According to r2SCAN, RbLiMnO2 in C2/m has a largest atomic magnetic moment of 3.79 μB, a μ_0M_s of 0.00 T and a magnetic energy difference ΔE = E_other − E_FM (lowest-energy other order) of -206 meV per magnetic atom. At the r2SCAN+U+rVV10 level, CaLaMnO4 in Aem2 (remark: the magnetic order is undecided) shows a net magnetic moment μ of 0.57 μB/atom. At the PBE level, Cs2AgScCl6 in Fm-3m shows a density of 3.52 g/cm³, an energy relative to competing phases of 0 meV per atom and a cohesive energy of the solid of 3.50 eV per atom. At the r2SCAN level, LiCuS in P63mc shows a density of 4.16 g/cm³ and a cohesive energy of the solid of 3.62 eV per atom. At the r2SCAN+U level, Ba3VO3(BO3) in P21/c shows a net magnetic moment μ of 0.00 μB/atom. At the r2SCAN level, TlP6Cl in P1 shows a net magnetic moment μ of 0.00 μB/atom. At the PBE level, CsCu2VS4 in Ama2 shows a calculated energy gap of 1.13 eV. According to r2SCAN, Hf5Pd14 in P4/m has a density of 12.74 g/cm³, an energy relative to competing phases of 90 meV per atom, a cohesive energy of the solid of 5.48 eV per atom and a DOS at E_F of 0.15 per eV per atom. At the r2SCAN+rVV10 level, Li2ReI6 in P-62m shows a mean atomic volume of 31.7 A^3/atom. According to G0W0@HSE06, ordered Cs0.5K0.5H in I41/amd (start: HSE06) has a lowest direct HSE06+G0W0 bandgap of 5.47 eV and a G0W0 offset of the lowest direct gap above the band gap (HSE06 starting point) of 0.02 eV. At the r2SCAN+D4 level, arsenolite (As4O6) in Fd-3m shows a net magnetic moment μ of 0.00 μB/atom. At the r2SCAN level, elpasolite-type (NH4)2NaInF6 shows a density of 3.04 g/cm³, an energy relative to competing phases of 2 meV per atom and a cohesive energy of the solid of 3.65 eV per atom.